DFT results

trigonal Pd31Si12 (P321, #150) was studied in r2SCAN, where its Pd 4d orbital occupancy per atom equals 9.3, its band center ε_4d − EF of occupied Pd states equals -3.34 eV, its Si 3p orbital occupancy per atom equals 2.7 and its band center ε_3p − EF of occupied Si states equals -4.47 eV. monoclinic Sc4AsSe2S (P2/m, #10) was studied in r2SCAN, where its Sc 3d orbital occupancy per atom equals 1.9, its band center ε_3d − EF of occupied Sc states equals -3.33 eV, its As 4s orbital occupancy per atom equals 1.5, its band center ε_4s − EF of occupied As states equals -11.88 eV, its As 4p orbital occupancy per atom equals 4.1 and its band center ε_4p − EF of occupied As states equals -3.66 eV. Within r2SCAN, monoclinic Sr5Ge2N6 (C2/c, #15) is found to have a Ge 4s orbital occupancy per atom of 0.9, a centre of gravity of the occupied Ge 4s states with respect to the top of the valence band of -9.35 eV, a Ge 4p orbital occupancy per atom of 1.2, a centre of gravity of the occupied Ge 4p states with respect to the top of the valence band of -3.26 eV, a N 2p orbital occupancy per atom of 4.6 and a centre of gravity of the occupied N 2p states with respect to the top of the valence band of -1.58 eV. Within r2SCAN, tetragonal SrRh2GaGe (P4/nmm, #129) is found to have a Rh 4d orbital occupancy per atom of 8.5, a band center ε_4d − EF of occupied Rh states of -2.65 eV, a Ga 4s orbital occupancy per atom of 1.2, a band center ε_4s − EF of occupied Ga states of -6.72 eV, a Ga 4p orbital occupancy per atom of 2.1 and a band center ε_4p − EF of occupied Ga states of -3.25 eV. cubic Cs2CdGeCl6 (Fm-3m, #225) was studied in r2SCAN+rVV10, where its Cs 5p orbital occupancy per atom equals 6.0, its centre of gravity of the occupied Cs 5p states with respect to the top of the valence band equals -7.24 eV, its Cd 4d orbital occupancy per atom equals 10, its centre of gravity of the occupied Cd 4d states with respect to the top of the valence band equals -7.94 eV, its Ge 4s orbital occupancy per atom equals 1.9 and its centre of gravity of the occupied Ge 4s states with respect to the top of the valence band equals -5.94 eV. Within r2SCAN, Sc2Cu2Zn (Immm) is found to have a Sc 3d orbital occupancy per atom of 2.0, a band center ε_3d − EF of occupied Sc states of -1.87 eV, a Cu 3d orbital occupancy per atom of 9.7, a band center ε_3d − EF of occupied Cu states of -3.64 eV, a Zn 3d orbital occupancy per atom of 9.9 and a band center ε_3d − EF of occupied Zn states of -7.32 eV. triclinic C18H16N2O4 (P-1, #2) was studied in r2SCAN+rVV10, where its C 2p orbital occupancy per atom equals 2.7, its centre of gravity of the occupied C 2p states with respect to the top of the valence band equals -4.68 eV, its H 1s orbital occupancy per atom equals 0.7, its centre of gravity of the occupied H 1s states with respect to the top of the valence band equals -5.65 eV, its O 2p orbital occupancy per atom equals 4.7 and its centre of gravity of the occupied O 2p states with respect to the top of the valence band equals -3.21 eV. Within r2SCAN, tetragonal Mn2Co4Ga2C (I4/mmm, #139) is found to have a Ga 4p orbital occupancy per atom of 2.5, a band center ε_4p − EF of occupied Ga states of -3.98 eV, a C 2p orbital occupancy per atom of 3.5 and a band center ε_2p − EF of occupied C states of -5.50 eV. CsHS2O7 (P-1) was studied in r2SCAN, where its Cs 5p orbital occupancy per atom equals 6.0, its centre of gravity of the occupied Cs 5p states with respect to the top of the valence band equals -5.08 eV, its H 1s orbital occupancy per atom equals 0.4, its centre of gravity of the occupied H 1s states with respect to the top of the valence band equals -8.71 eV, its S 3p orbital occupancy per atom equals 1.4 and its centre of gravity of the occupied S 3p states with respect to the top of the valence band equals -6.36 eV. triclinic CaCuIrO5 (P-1, #2) was studied in r2SCAN+U, where its Cu 3d orbital occupancy per atom equals 9.2, its centre of gravity of the occupied Cu 3d states with respect to the top of the valence band equals -3.66 eV, its Ir 5d orbital occupancy per atom equals 6.1, its centre of gravity of the occupied Ir 5d states with respect to the top of the valence band equals -4.94 eV, its O 2p orbital occupancy per atom equals 5.0 and its centre of gravity of the occupied O 2p states with respect to the top of the valence band equals -3.41 eV. tetragonal TaV2Pt (P42/mmc, #131) was studied in r2SCAN, where its Ta 5d orbital occupancy per atom equals 4.1, its band center ε_5d − EF of occupied Ta states equals -2.66 eV, its V 3d orbital occupancy per atom equals 3.9, its band center ε_3d − EF of occupied V states equals -1.60 eV, its Pt 5d orbital occupancy per atom equals 8.7 and its band center ε_5d − EF of occupied Pt states equals -4.56 eV. tetragonal Ba2SrAu2 (P4/mbm, #127) was studied in r2SCAN, where its Ba 5p orbital occupancy per atom equals 6.0, its band center ε_5p − EF of occupied Ba states equals -14.34 eV, its Au 5d orbital occupancy per atom equals 9.9 and its band center ε_5d − EF of occupied Au states equals -4.63 eV. LaSnF7 (P21) was studied in r2SCAN, where its La 5d orbital occupancy per atom equals 0.8, its centre of gravity of the occupied La 5d states with respect to the top of the valence band equals -1.99 eV, its La 4f orbital occupancy per atom equals 0.2, its centre of gravity of the occupied La 4f states with respect to the top of the valence band equals -1.24 eV, its Sn 5s orbital occupancy per atom equals 0.5 and its centre of gravity of the occupied Sn 5s states with respect to the top of the valence band equals -5.42 eV. monoclinic CsIn(HPO4)2 (P21/c, #14) was studied in r2SCAN, where its H 1s orbital occupancy per atom equals 0.4, its centre of gravity of the occupied H 1s states with respect to the top of the valence band equals -7.37 eV, its P 3p orbital occupancy per atom equals 1.1, its centre of gravity of the occupied P 3p states with respect to the top of the valence band equals -4.92 eV, its O 2p orbital occupancy per atom equals 5.0 and its centre of gravity of the occupied O 2p states with respect to the top of the valence band equals -2.65 eV. Within r2SCAN, tetragonal Mg14GaSn (P4/mmm, #123) is found to have a Ga 4s orbital occupancy per atom of 1.7, a band center ε_4s − EF of occupied Ga states of -6.06 eV, a Ga 4p orbital occupancy per atom of 3.6, a band center ε_4p − EF of occupied Ga states of -2.39 eV, a Sn 5s orbital occupancy per atom of 1.8 and a band center ε_5s − EF of occupied Sn states of -7.58 eV. orthorhombic Mg8In3Ga2 (Cmmm, #65) was studied in r2SCAN, where its In 5s orbital occupancy per atom equals 1.5, its band center ε_5s − EF of occupied In states equals -5.58 eV, its In 5p orbital occupancy per atom equals 3.1, its band center ε_5p − EF of occupied In states equals -2.60 eV, its Ga 4s orbital occupancy per atom equals 1.6 and its band center ε_4s − EF of occupied Ga states equals -6.53 eV. Within r2SCAN, tetragonal Cu2HgMnS4 (I-42m, #121) is found to have a S 3p orbital occupancy per atom of 4.9 and a band center ε_3p − EF of occupied S states of -3.40 eV. monoclinic CoPt3Bi8 (P2/m, #10) was studied in r2SCAN+rVV10, where its Bi 6p orbital occupancy per atom equals 3.2 and its band center ε_6p − EF of occupied Bi states equals -3.14 eV. rhombohedral K2Hg(SeO3)2 (R-3m, #166) was studied in r2SCAN, where its O 2p orbital occupancy per atom equals 5.0 and its centre of gravity of the occupied O 2p states with respect to the top of the valence band equals -2.41 eV. orthorhombic MnRh2Al8 (Immm, #71) was studied in r2SCAN, where its Mn 3d orbital occupancy per atom equals 6.0, its band center ε_3d − EF of occupied Mn states equals -2.28 eV, its Rh 4d orbital occupancy per atom equals 8.5, its band center ε_4d − EF of occupied Rh states equals -3.50 eV, its Al 3p orbital occupancy per atom equals 2.2 and its band center ε_3p − EF of occupied Al states equals -4.32 eV. Within r2SCAN+rVV10, C10H17Cl3CuN4O (P-1) is found to have a C 2p orbital occupancy per atom of 2.8, a centre of gravity of the occupied C 2p states with respect to the top of the valence band of -5.02 eV, an O 2p orbital occupancy per atom of 5.0, a centre of gravity of the occupied O 2p states with respect to the top of the valence band of -4.50 eV, a Cl 3p orbital occupancy per atom of 5.6 and a centre of gravity of the occupied Cl 3p states with respect to the top of the valence band of -1.86 eV. Within r2SCAN, Ba5Mg2 (Ibam) is found to have a Ba 5p orbital occupancy per atom of 6.0 and a band center ε_5p − EF of occupied Ba states of -14.66 eV. tetragonal LaPdAgAl2 (P4/nmm, #129) was studied in r2SCAN, where its Ag 4d orbital occupancy per atom equals 9.7, its band center ε_4d − EF of occupied Ag states equals -5.61 eV, its Al 3p orbital occupancy per atom equals 2.2 and its band center ε_3p − EF of occupied Al states equals -2.52 eV. monoclinic La2Ni6ZnGe (C2/m, #12) was studied in r2SCAN, where its La 5d orbital occupancy per atom equals 2.3, its band center ε_5d − EF of occupied La states equals -2.63 eV, its La 4f orbital occupancy per atom equals 0.2, its band center ε_4f − EF of occupied La states equals -1.78 eV, its Ni 3d orbital occupancy per atom equals 8.9 and its band center ε_3d − EF of occupied Ni states equals -1.97 eV. Within r2SCAN+rVV10, rhombohedral Cs3K2CuP2 (R-3m, #166) is found to have a Cs 5p orbital occupancy per atom of 5.9, a centre of gravity of the occupied Cs 5p states with respect to the top of the valence band of -10.09 eV, a K 3p orbital occupancy per atom of 6.0, a centre of gravity of the occupied K 3p states with respect to the top of the valence band of -15.11 eV, a Cu 3d orbital occupancy per atom of 9.8 and a centre of gravity of the occupied Cu 3d states with respect to the top of the valence band of -2.02 eV. Within r2SCAN+rVV10, rhombohedral Y8C3O (R-3m, #166) is found to have an Y 4d orbital occupancy per atom of 1.8, a band center ε_4d − EF of occupied Y states of -1.84 eV, a C 2p orbital occupancy per atom of 3.3, a band center ε_2p − EF of occupied C states of -2.20 eV, an O 2p orbital occupancy per atom of 4.9 and a band center ε_2p − EF of occupied O states of -5.73 eV. Within r2SCAN+U, monoclinic K3NiPd2O6 (C2/m, #12) is found to have an O 2p orbital occupancy per atom of 5.0 and a centre of gravity of the occupied O 2p states with respect to the top of the valence band of -4.08 eV. C12H16ClCuN4O5 (P-1) was studied in r2SCAN+rVV10, where its C 2p orbital occupancy per atom equals 2.8, its centre of gravity of the occupied C 2p states with respect to the top of the valence band equals -4.92 eV, its O 2p orbital occupancy per atom equals 4.6, its centre of gravity of the occupied O 2p states with respect to the top of the valence band equals -4.21 eV, its Cl 3p orbital occupancy per atom equals 1.4 and its centre of gravity of the occupied Cl 3p states with respect to the top of the valence band equals -8.22 eV. Zr6IrZn5 (Cmmm) was studied in r2SCAN, where its Zr 4d orbital occupancy per atom equals 3.4, its band center ε_4d − EF of occupied Zr states equals -2.23 eV, its Ir 5d orbital occupancy per atom equals 7.9, its band center ε_5d − EF of occupied Ir states equals -3.61 eV, its Zn 3d orbital occupancy per atom equals 9.9 and its band center ε_3d − EF of occupied Zn states equals -7.64 eV. orthorhombic TaCrGe (Pnma, #62) was studied in r2SCAN, where its Ge 4p orbital occupancy per atom equals 3.1 and its band center ε_4p − EF of occupied Ge states equals -4.12 eV. Ti2TaPtN (P4/mmm) was studied in r2SCAN, where its N 2p orbital occupancy per atom equals 4.1 and its band center ε_2p − EF of occupied N states equals -6.02 eV. Within r2SCAN, tetragonal MgMnRh4Al2 (P4/mmm, #123) is found to have a Mn 3d orbital occupancy per atom of 5.5, a band center ε_3d − EF of occupied Mn states of -2.85 eV, a Rh 4d orbital occupancy per atom of 8.6, a band center ε_4d − EF of occupied Rh states of -2.65 eV, an Al 3p orbital occupancy per atom of 2.3 and a band center ε_3p − EF of occupied Al states of -3.64 eV.